## CaC2 in I4/mmm
DFT-r2SCAN results
C 2p electron count per atom (filled states): 3.3
occupied C 2p band centre relative to the VBM: -2.13 eV

## monoclinic La-Y-Ni-Ga compound La2YNi4Ga2 in C2/m
DFT-r2SCAN results
Ni 3d electron count per atom (filled states): 8.9
barycentre of the filled part of the Ni 3d band referenced to the Fermi energy: -1.94 eV
Ga 4s electron count per atom (filled states): 1.2
barycentre of the filled part of the Ga 4s band referenced to the Fermi energy: -7.01 eV
Ga 4p electron count per atom (filled states): 2.5
barycentre of the filled part of the Ga 4p band referenced to the Fermi energy: -2.75 eV

## monoclinic Br4GeYb in P2/m
r2SCAN+rVV10 results
Yb 5d electron count per atom (filled states): 1.0
occupied Yb 5d band centre relative to the VBM: -5.36 eV
Yb 4f electron count per atom (filled states): 13.9
occupied Yb 4f band centre relative to the VBM: -0.10 eV
Ge 4s electron count per atom (filled states): 1.9
occupied Ge 4s band centre relative to the VBM: -8.58 eV

## monoclinic C11H15NO2 in P2_1
r2SCAN+rVV10 results
C 2p electron count per atom (filled states): 2.8
occupied C 2p band centre relative to the VBM: -4.60 eV
H 1s electron count per atom (filled states): 0.7
occupied H 1s band centre relative to the VBM: -5.31 eV
O 2p electron count per atom (filled states): 4.8
occupied O 2p band centre relative to the VBM: -3.46 eV

## tetragonal Mg-Nb-Au compound MgNbAu2 in P4/mmm
DFT-r2SCAN results
Nb 4d electron count per atom (filled states): 4.4
barycentre of the filled part of the Nb 4d band referenced to the Fermi energy: -2.18 eV
Au 5d electron count per atom (filled states): 9.7
barycentre of the filled part of the Au 5d band referenced to the Fermi energy: -5.18 eV

## hexagonal BaAlGe (barium aluminum germanide) in P-6m2
DFT-r2SCAN results
Ba 5p electron count per atom (filled states): 6.0
barycentre of the filled part of the Ba 5p band referenced to the Fermi energy: -13.84 eV
Al 3p electron count per atom (filled states): 2.5
barycentre of the filled part of the Al 3p band referenced to the Fermi energy: -3.08 eV
Ge 4s electron count per atom (filled states): 1.3
barycentre of the filled part of the Ge 4s band referenced to the Fermi energy: -9.08 eV

## monoclinic CsLaCuCl5 (cesium lanthanum copper chloride) in C2/c
r2SCAN+rVV10 results
Cs 5p electron count per atom (filled states): 6.0
occupied Cs 5p band centre relative to the VBM: -8.12 eV
La 5d electron count per atom (filled states): 1.5
La 4f electron count per atom (filled states): 0.2
occupied La 4f band centre relative to the VBM: -3.15 eV
Cu 3d electron count per atom (filled states): 9.8

## hexagonal NbCrB4 (niobium chromium boride) in P6/mmm
DFT-r2SCAN results
Nb 4d electron count per atom (filled states): 4.0
barycentre of the filled part of the Nb 4d band referenced to the Fermi energy: -4.25 eV
Cr 3d electron count per atom (filled states): 5.0
barycentre of the filled part of the Cr 3d band referenced to the Fermi energy: -2.56 eV
B 2p electron count per atom (filled states): 2.5
barycentre of the filled part of the B 2p band referenced to the Fermi energy: -5.78 eV

## monoclinic CsTlHgS2 (cesium thallium mercury sulfide) in P2/c
r2SCAN+rVV10 results
Cs 5p electron count per atom (filled states): 6.0
occupied Cs 5p band centre relative to the VBM: -8.37 eV
Tl 6s electron count per atom (filled states): 1.8
occupied Tl 6s band centre relative to the VBM: -4.61 eV
Tl 6p electron count per atom (filled states): 1.3
Hg 5d electron count per atom (filled states): 9.9

## monoclinic Cr2IO4P in P2_1/c
r2SCAN+U results
Cr 3d electron count per atom (filled states): 4.4
occupied Cr 3d band centre relative to the VBM: -1.84 eV
P 3p electron count per atom (filled states): 1.0
occupied P 3p band centre relative to the VBM: -7.75 eV
O 2p electron count per atom (filled states): 5.1
occupied O 2p band centre relative to the VBM: -5.55 eV

## orthorhombic Rb2PtAs2 (rubidium platinum arsenide) in Cmcm
r2SCAN+rVV10 results
Rb 4p electron count per atom (filled states): 6.0
occupied Rb 4p band centre relative to the VBM: -12.50 eV
Pt 5d electron count per atom (filled states): 9.0
occupied Pt 5d band centre relative to the VBM: -2.85 eV
As 4s electron count per atom (filled states): 1.7
occupied As 4s band centre relative to the VBM: -10.96 eV

## tetragonal Ca-V-Pd compound Ca3VPd12 in P4/mmm
DFT-r2SCAN results
V 3d electron count per atom (filled states): 3.6
barycentre of the filled part of the V 3d band referenced to the Fermi energy: -2.04 eV
Pd 4d electron count per atom (filled states): 9.5
barycentre of the filled part of the Pd 4d band referenced to the Fermi energy: -2.45 eV